When monoclinic ZrTiSn2Te8 (#8) is calculated with PET-OMAD-S (machine-learned potential) (remark: doubtful: it includes the strain energy of another functional's geometry), the E_mix (ref. TiSnTe4 and ZrSnTe4, both Cmc21) is 1.644 meV atom⁻¹.